Calculated properties

crystal & space group & system & theory & minimum principal value of the onsite force-constant tensor Φii of the cobalt atom [eV/Å²] & on-site force constant of Co along the intermediate principal axis [eV/Å²] & maximum principal value of the onsite force-constant tensor Φii of the cobalt atom [eV/Å²] \\
\hline
wurtzite AlN & P63mc & interstitial Co, charge -1 & r2SCAN meta-GGA & 17.1 & 18.8 & 18.8 \\